Simulation summary

A Y atom (bonded to 15 C, and to O of the surface) of intact adsorbed Y(EtCp)3 on α-cristobalite SiO2(101) surface with 4.9 single silanol groups per nm² (coverage 0.61 per nm²) was studied in PBEsol ΔSCF on r²SCAN+rVV10 geometries (remark: its lab check passed, but had no case like this; its calibration, in a metal, may not carry over; less sure for a transition metal in a compound), where its Y 3d5/2 core ionization energy (relative to the vacuum level of the surface with no adsorbate, calibrated using one experimental peak) equals 161.86 eV.